| crystal | space group | system | functional | calculated widest gap near the Fermi level [eV] | calculated gap between filled and empty levels [eV] |
|---|---|---|---|---|---|
| AuGaS2 | R-3m | Br(S), 25% Br substitution | HSE06 | 0.816 | 0.000 |